DFT results

Q: What does HSE give for an O vacancy with added 2 H near the interface of amorphous SiO2 on amorphous InGaZnO4 (model 2) (1.3 Å into the amorphous InGaZnO4 from interface 2) (remark: one site in one model; a lower structure may be missing; the passivant doesn't stay bonded at the defect; an unsure charge correction; not checked against measurements)?
A: The binding energy (positive if bound) relative to 2 free H atoms (Fermi level at the VBM of amorphous InGaZnO4) is 10.42 eV and the binding energy (positive if bound) relative to 2 free H atoms (Fermi level at mid-gap of amorphous InGaZnO4) is 7.79 eV.

Task: estimate the r²SCAN result for near-interfacial V_O defect containing 2 added H atoms, a-Al<sub>2</sub>O<sub>3</sub> on a-InGaZnO<sub>4</sub> (2.0 Å into the a-Al<sub>2</sub>O<sub>3</sub> from interface 2) (remark: one site in one model; a lower structure may be missing; not checked against measurements).
Answer: binding energy (positive if bound) relative to 2 free H atoms (charge +2 before and after) 4.89 eV

Q: What does HSE give for the oxygen vacancy after addition of 2 H in the near-interface region of Al<sub>2</sub>O<sub>3</sub> (amorphous) on In<sub>2</sub>O<sub>3</sub>(001) (bixbyite) (1.2 Å into the a-Al<sub>2</sub>O<sub>3</sub> from interface 1) (remark: one site in one model; a lower structure may be missing; the passivant doesn't stay bonded at the defect; includes a wider rearrangement of the stack; its depth differs with its charge; not checked against measurements)?
A: The binding energy (positive if bound) relative to 2 free H atoms (Fermi level at the VBM of bixbyite In2O3) is 10.29 eV, the binding energy (positive if bound) relative to 2 free H atoms (Fermi level at mid-gap of bixbyite In2O3) is 7.68 eV and the binding energy (positive if bound) relative to 2 free H atoms (Fermi level at the CBM of bixbyite In2O3) is 5.08 eV.

Q: What does HSE give for near-interfacial V_O defect containing 2 added H atoms, a-Al<sub>2</sub>O<sub>3</sub> on a-InGa<sub>3</sub>Zn<sub>2</sub>O<sub>8</sub> (1.2 Å into the a-Al<sub>2</sub>O<sub>3</sub> from interface 1) (remark: one site in one model; includes a wider rearrangement of the stack; not checked against measurements)?
A: The binding energy (positive if bound) relative to 2 free H atoms (charge +1 before and after) is 4.12 eV and the binding energy (positive if bound) relative to 2 free H atoms (charge 0 before and after) is 4.08 eV.

Q: What does HSE give for an O vacancy with added 2 H near the interface of amorphous HfO2 on amorphous InGa3Zn2O8 (2.5 Å into the amorphous InGa3Zn2O8 from interface 1) (remark: one site in one model; includes a wider rearrangement of the stack; not checked against measurements)?
A: The binding energy (positive if bound) relative to 2 free H atoms (Fermi level at the CBM of amorphous InGa3Zn2O8) is 5.69 eV.

Q: What does r²SCAN give for a Zn vacancy with added 2 H near the interface of amorphous HfO2 on amorphous InGaZn4O7 (2.2 Å into the amorphous InGaZn4O7 from interface 1) (remark: one site in one model; the defect moves or rebonds away from this site; includes a wider rearrangement of the stack; not checked against measurements)?
A: The binding energy (positive if bound) relative to 2 free H atoms (charge 0 before and after) is 8.91 eV.

Q: What does HISS give for an O vacancy with added 2 H near the interface of amorphous HfO2 on amorphous In2O3 (5.4 Å into the amorphous HfO2 from interface 1) (remark: one site in one model; a nearby site is lower; a lower state of another sort isn't counted; a lower structure may be missing; not checked against measurements)?
A: The binding energy (positive if bound) relative to 2 free H atoms (charge +2 before and after) is 5.42 eV.

Task: estimate the HISS result for near-interfacial V_O defect containing 2 added H atoms, a-Al<sub>2</sub>O<sub>3</sub> on a-InGaZn<sub>4</sub>O<sub>7</sub> (0.1 Å into the a-Al<sub>2</sub>O<sub>3</sub> from interface 1) (remark: one site in one model; a nearby site is lower; a lower state of another sort isn't counted; a lower structure may be missing; the passivant doesn't stay bonded at the defect; not checked against measurements).
Answer: binding energy (positive if bound) relative to 2 free H atoms (Fermi level at the VBM of amorphous InGaZn4O7) 10.07 eV and binding energy (positive if bound) relative to 2 free H atoms (Fermi level at mid-gap of amorphous InGaZn4O7) 6.68 eV